r²SCAN+rVV10 gives CsY₃Te₄ [R3̄m] a shear elastic modulus of 23 GPa and an elastic modulus (E) of 58 GPa.
the study of adsorption in HSE06 (starting from r²SCAN's structures) gives a (010)-oriented surface of LiCu₃MgSi₂S₇ [Cc] (slab: large) (remark: at this coverage) a HSE06 ΔE_ads(H) of -0.17 eV.
r²SCAN predicts that Sr₁₃Nb₄O₂₃ [C2] has a shear elastic modulus of 46 GPa and an elastic modulus (E) of 118 GPa.
r²SCAN predicts that MnFe₃Si₄ [R3] has a cell volume per atom of 11.1 A^3/atom.